First-principles data

compound; symmetry; system; method; distance from O to its farthest first-shell neighbor [Å]; out-of-plane strain ε_⊥ for the (010) orientation [%]
LaO7ScSi2; C2, no. 5; (010) biaxial strain, ε = +2.4%; DFT (r2SCAN); 1.692; -2.471